Q: What does r2SCAN+rVV10//rev-vdW-DF2 give for the reaction Ir(hfac)(CO)2* → Ir(hfac)(CO)* + CO* on Ir(111) precovered with 23.0 B per nm² (1.61 nm² cell, hfac: hexafluoroacetylacetonate) (remark: the same calculation in rev-vdW-DF2 missed its lab check on clean surfaces' barriers; the surface itself rearranges; the layer rearranges into a higher form than its reference, and a lower one may exist; the layer has a lower arrangement that the search missed; the search may have missed a lower arrangement of the layer)?
A: The activation energy from the adsorbed reactant is 0.94 eV.